Simulation summary

Crystal & Symmetry & System & Theory & Remark & Distance between Be and its nearest neighbor O in the +2 charge state [Å] & Displacement of Be from the lattice site in charge state +2 [Å] & Distance between Be and its nearest neighbor O in the +1 charge state [Å] & Displacement of Be from the lattice site in charge state +1 [Å] \\
\hline
rhombohedral BaTiO3 & R3m & Be on Ti's site & DFT (r2SCAN) & this charge state isn't settled & 1.64 & 0.71 & 1.65 & 0.66 \\